Computed values

Compound; Symmetry; System; Theory; Result
cubic RhMnTe(110); F-43m, #216; 6.4 Å thin film; PBEsol; E_surf 1.08 J m-2
cubic U3As4; I-43d, #220; Nb_U, on 1 of 12 sublattice sites; HSE06; total spin magnetic moment of the cell 22.98 μ_B